Computed values

We ran one-shot HSE06 on r²SCAN+rVV10 orbitals and geometries on a freestanding anatase-phase (I41/amd) TiO<sub>2</sub> nanosheet with (101) faces and 4 cation layers (clean film held at -2% biaxial lattice strain) (remark: not checked against measurements; one-shot gaps come out too wide in this compound; the k-mesh can miss a band edge) and found that its electron affinity (mean of both faces) is 4.03 eV and its theoretical band gap (counting any surface states) is 4.37 eV.
When a free-standing (100) film of 6 cation layers cut from monoclinic (P21/c) ZrO2 (at +3% biaxial strain, bare) is calculated with r²SCAN+rVV10 (remark: not checked against measurements; the k-mesh can miss a band edge), the electron affinity (from the bulk band edge, mean of both faces) is 3.81 eV.
When an unsupported 6-cation-layer Hf<sub>0.5</sub>Zr<sub>0.5</sub>O<sub>2</sub> (010) slab cleaved from the monoclinic P21/c phase (hafnium and zirconium occupying alternate planes, 1 HF added to each face of the 27 Å² cell) is calculated with r²SCAN+rVV10 (remark: not checked against measurements; sensitive to the arrangement of H; the k-mesh can miss a band edge), the electron affinity (from the bulk band edge, mean of both faces) is 3.58 eV.
We ran one-shot HSE06 on r²SCAN+rVV10 orbitals and geometries on a Pca2_1 HfO<sub>2</sub> (010) slab in vacuum (6 cation layers) (top and bottom surfaces each with 2 adsorbed HCl per 26 Å² cell, polar direction c) (remark: not checked against measurements; sensitive to the arrangement of H; the k-mesh can miss a band edge) and found that its electron affinity (from the bulk band edge, mean of both faces) is 3.24 eV.